{"compound": "beta-germanium(IV) nitride", "method": "r2SCAN", "E_f [eV/atom]": -0.11, "measured": "Ge3N4 (phase not stated): formation enthalpy = -63 kJ/mol"}
{"compound": "Pb4(BO3)2(SO4)", "space_group": "P2_1/c, #14", "method": "r²SCANh", "calculated bandgap energy [eV]": 4.19, "measured": "band gap = 4.03 eV (monoclinic)"}
{"compound": "cubic cobalt monoxide", "space_group": "Fm-3m, #225", "method": "BEEF-vdW", "calculated bandgap energy [eV]": 0.07}
{"compound": "full-Heusler Ni2HfSn", "method": "vdW-DF2", "E_f [eV/atom]": -0.33}